monoclinic Sc4CN(010) surface (C2/m), 6.5-Å-thick slab; r2SCAN+D3(BJ); surface energy per unit area: 2.2 J/m2
Ti3Cu4In (P4/mmm), Sn substituting for In, 1 in 4; r2SCAN; unit-cell edge length a: 4.229 angstrom; lattice parameter c: 6.580 angstrom; ⟨dNN⟩ (dopant site, 14-fold coordination): 2.855 angstrom; volume change per atom: 0.068 %
tetragonal Pb4SnS5(100) surface (I4/m), 13.9-Å-thick slab; r2SCAN; IP: 4.3 eV
AsS (C2/m); HSE06+D3(BJ); electronic DOS in a window of about ±0.4 eV centered on the Fermi energy: 0.017 states/eV per atom
rhombohedral Al7As3Sb4 (R3m), neutral antimony antisite on the arsenic site (site 2 of 3), 42 atoms per supercell; PBEsol; calculated largest spacing between adjacent energy levels near the Fermi level: 0.438 eV; calculated energy gap between occupied and unoccupied states: 0.438 eV
CuBS2 (I-42d), Ga substituting for B, 1 in 10; PBEsol; energy of substitution: -0.3 eV
SnGe2SeTe2 (Cm), (010) surface, 6.3 Å film; PBEsol; mean NN distance: 2.675 angstrom; slab thickness d between the centres of the outermost atoms: 4.087 angstrom; smallest interatomic separation: 2.380 angstrom
TiSnPtSe6 (P312), sheet, 1 layer; vdW-DF3-opt2; calculated minimum vertical band gap: 0.474 eV
trigonal Ti3VAl2N2(11-20) surface (P3m1), 4.4-Å-thick slab; r2SCAN+D3(BJ); WF: 3.7 eV
cubic LiMgPdSn (F-43m), indium atom occupying a magnesium lattice site, dopant: In, 12.5%; r2SCAN; electronic DOS in a window of about ±0.4 eV centered on the Fermi energy: 0.241 states/eV per atom
Ti6MoCu (I4/mmm), neutral Cu vacancy, 32-atom cell; HSE06; electronic DOS in a window of about ±0.4 eV centered on the Fermi energy: 0.927 states/eV per atom
tetragonal Co3Si (I4/mcm); PBEsol; magnetization M: 0.4 μB per atom
orthorhombic WV2IrO8(100) surface (Imm2), 9.8-Å-thick slab; HSE06; calculated energy band gap: 0.0 eV
RhCo2Ni (P3m1); PBEsol; unit-cell edge length a: 2.554 angstrom; lattice parameter c: 8.089 angstrom; theoretical density: 10.16 g cm⁻³; mean NN distance: 2.455 angstrom; smallest interatomic separation: 2.414 angstrom
monoclinic ordered In0.2Al0.8As0.6Sb0.4 (C2); MVS; hole eff. mass (directional harmonic avg.): 0.291 mₑ
rhombohedral ordered Cd0.25Hg0.75Te(11-20) surface (R3m), 6.9-Å-thick slab; r2SCAN+D3(BJ)-ATM (remark: doubtful: it includes the strain energy of another functional's geometry); surface energy per unit area: 0.3 J/m2